compound & space group & case & functional & remark & result \\
\hline
Ca$_{3}$N$_{6}$W$_{2}$ & I4/mmm & ε$_{biax}$ = -3.6% in the (001) plane, all other strains zero & PET-MAD-S 1.6 (machine-learned potential) & - & strain energy 48.72 meV atom⁻¹; mean biaxial stress (tension positive) -17.22 GPa \\
ordered Cd$_{0.4}$Zn$_{0.6}$Se$_{0.6}$Te$_{0.4}$ & R3m & ε$_{biax}$ = +1% in the (11-20) plane, all other strains zero & PET-OMat-S (machine-learned potential) & - & strain energy 1.812 meV atom⁻¹; mean biaxial stress (tension positive) 0.998 GPa \\
β′-molybdenum trioxide & - & ε$_{biax}$ = +2% in the (001) plane, all other strains zero & DFT (PBEsol) & - & strain energy 2.667 meV atom⁻¹; mean biaxial stress (tension positive) 1.821 GPa \\
NiAs-type barium oxide & P6$_{3}$/mmc & biaxial ε$_{∥}$ = -1%, (10-10) plane & vdW-DF2 & - & strain energy 1.912 meV atom⁻¹; mean biaxial stress (tension positive) -1.282 GPa \\
ordered Mg$_{0.75}$Hg$_{0.25}$S & P-43m & -0.75% [001] uniaxial strain & DFT (LDA) & - & strain energy 0.128 meV atom⁻¹; σ$_{uniaxial}$ (tensile > 0) -0.199 GPa \\
Mg2Si & Fm-3m & +1.5% shear strain between [001] and [110] & DFT (PBEsol) & - & strain energy 0.687 meV atom⁻¹; σ$_{shear}$ 0.694 GPa \\
sodium & Im-3m & biaxial ε$_{∥}$ = -1.5%, (111) plane & rVV10 & doubtful: the k-mesh, or the interpolation on it, may be too coarse & strain energy 1.132 meV atom⁻¹ \\
BeHgS2 & P-4m2 & -2.25% uniaxial strain along [001] & DFT (LDA) & - & strain energy 1.980 meV atom⁻¹; σ$_{uniaxial}$ (tensile > 0) -1.436 GPa \\
niobium diarsenide & C2/m & biaxial ε$_{∥}$ = -1.5%, (100) plane & DFT (r2SCAN) & - & strain energy 6.971 meV atom⁻¹; mean biaxial stress (tension positive) -4.137 GPa \\
ilmenite-type magnesium metagermanate & - & biaxial ε$_{∥}$ = -3%, (10-10) plane & DFT (PBEsol) & - & strain energy 19.32 meV atom⁻¹; mean biaxial stress (tension positive) -10.89 GPa \\
IrO2 & P42/mnm & -2% uniaxial strain along [110] & SevenNet-0 (machine-learned potential) & - & strain energy 3.794 meV atom⁻¹; σ$_{uniaxial}$ (tensile > 0) -5.532 GPa \\
KBiO2 & C2/c & +3% biaxial strain in the (010) plane, other dimensions held & DFT (PBEsol) & - & strain energy 11.16 meV atom⁻¹; mean biaxial stress (tension positive) 2.953 GPa \\
SrMg2Ti2O7 & Imm2 & -1% uniaxial strain along [100] & rigid-ion Morse (force field) & doubtful & strain energy 0.331 meV atom⁻¹; σ$_{uniaxial}$ (tensile > 0) -0.974 GPa \\
Co$_{2}$Ta$_{3}$W & Fmm2 & biaxial ε$_{∥}$ = -0.75%, (001) plane & EAM (force field) & - & strain energy 1.693 meV atom⁻¹; mean biaxial stress (tension positive) -2.381 GPa \\
tellurium disulfide & R-3m & ε = +3.6% along [11-20], all other strain components zero & rev-vdW-DF2 & - & strain energy 8.425 meV atom⁻¹; σ$_{uniaxial}$ (tensile > 0) 2.963 GPa \\
Cu2ZnSiS4 & Pc & +2.4% biaxial strain in the (100) plane, other dimensions held & r2SCAN+D3(BJ) & - & strain energy 12.10 meV atom⁻¹; mean biaxial stress (tension positive) 4.344 GPa \\